PBEsol+D3(BJ) predicts that MgSiO<sub>3</sub> (R32) has a calculated minimum direct energy gap of 5.370 eV. When MgSiO3 (enstatite, Pbca) is measured, the band gap is 8.8 eV (300 K, normal-incidence specular reflectance).